DFT results

* Ca3Hg3AsP2 (P-62m): PET-MAD-S 1.6 (machine-learned potential) (remark: doubtful: the cell and its end members may not have kept one structure) CaHgP–CaHgAs mixing energy (P-62m endmembers as reference) -8.125 meV atom⁻¹